Calculations on tetragonal Cu2BeSiS4 (space group I-4, tetragonal) with HSE06 yield a net magnetic moment μ of 0.0 Bohr magnetons per atom.